CdZnSe2 in Cm (-2.4% biaxial strain in the (001) plane, other dimensions held) was studied in DFT-PBEsol, where its electron effective mass m* equals 0.08 m_e.
cubic diamond (C) (-1.5% biaxial strain in the (001) plane) was studied in GFN1-xTB (tight binding), where its electron effective mass m* equals 0.36 m_e. In the lab, unstrained C (diamond, Fd-3m) shows an electron mass of 0.386 m_e (single crystal, conductivity, time-resolved cyclotron resonance).
Within DFT-PBE, vacancy-ordered double perovskite Rb2TeCl6 in Fm-3m (-3.6% biaxial strain in the (001) plane, other dimensions held) is found to have an electron effective mass m* of 0.59 m_e.
Within revPBE, Lu2ScAlO6 in I4/m is found to have an electron effective mass m* of 0.92 m_e.
An isolated sheet of InGe2SbS5 (+3.6% biaxial strain in its plane) was studied in DFT-PBE, where its electron effective mass m* equals 0.25 m_e.
Within DFT (LDA), BiAlO3 in R3m (+1.5% biaxial strain in the (0001) plane, other dimensions held) is found to have an electron effective mass m* of 0.27 m_e.
Cs2SiF6 in Fm-3m (on the lattice of Cs2GeF6) was studied in BLYP, where its electron effective mass m* equals 0.51 m_e.
Within DFT (LDA), PbAl2ZrO6 in R32 is found to have an electron effective mass m* of 1.35 m_e.